{"compound": "Al₄PBiSb₂", "space_group": "#115", "method": "DFT-LDA", "remark": "without LO-TO splitting", "ω_max(Γ) [cm^-1]": 374}
{"compound": "Mg₃Te₂S", "space_group": "#9", "system": "+0.75% biaxial strain in the (001) plane", "method": "M05-2X", "computed minimum direct energy gap [eV]": 5.107}
{"compound": "orthorhombic tridymite (silicon(IV) oxide)", "space_group": "#20", "method": "HSE06 hybrid DFT", "computed band gap [eV]": 7.38, "experimental value": "SiO2 (phase not stated): band gap 9.0 eV (300 K)"}
{"compound": "Rb₂Sb₂STe₃", "space_group": "#1", "method": "PET-OMAD-S (machine-learned potential)", "formation enthalpy [eV/atom]": -0.52}
{"compound": "TeOBr2", "space_group": "Pca21", "method": "rVV10", "remark": "without LO-TO splitting", "ω_max(Γ) [cm^-1]": 625}
{"compound": "PbGe₅", "space_group": "#156", "method": "DFT (PBEsol)", "bulk modulus [GPa]": 55}
{"compound": "ZnMgO₂", "space_group": "#129", "system": "at 4.5 GPa", "method": "DFT (PBEsol)", "remark": "doubtful: two programs disagree under PBEsol", "phonon thermal conductivity along the c-axis at 300 K [W m⁻¹ K⁻¹]": 13.20}
{"compound": "tricobalt nitride", "space_group": "#182", "method": "DFT (PBEsol)", "remark": "without LO-TO splitting", "ω_max(Γ) [cm^-1]": 592}